Simulation summary

1. monoclinic HfO2 (P21/c), Nb on Hf's site next to interstitial N, charge +2, atom: Nb with 7 O at 2.03 to 2.19 Å and 1 N at 2.07 Å, part of the defect: HSE06 ΔSCF on r2SCAN geometries (remark: such values missed their lab check, which had only other elements) Nb 3d core-level shift with respect to Nb_Hf in the +1 charge state -0.15 eV